PBEsol on HSE06 geometries predicts that Ge on Al's site next to S on N's site in wurtzite AlN (P63mc) (charge -1, spin 1/2, about Cs symmetry, nucleus: Al with 4 N at 1.89 to 1.92 Å and 1 Ge at 2.58 Å, 2.58 Å from the atom with the most spin, mean of 2 alike) (remark: the isotropic part lacks core polarization) has a ²⁷Al isotropic hyperfine coupling constant of 11.0 MHz and a b(²⁷Al) = (A∥ − A_iso)/2 of 5.48 MHz. PBEsol on HSE06 geometries predicts that F on O's site next to Hf on Al's site in alpha-Al2O3 (R-3c) (charge -1, spin 1/2, about C1 symmetry, nucleus: Al with 5 O at 1.81 to 2.05 Å, 2.68 Å from the atom with the most spin) (remark: the isotropic part lacks core polarization) has a ²⁷Al isotropic hyperfine coupling constant of 238 MHz and a b(²⁷Al) = (A∥ − A_iso)/2 of 14.0 MHz.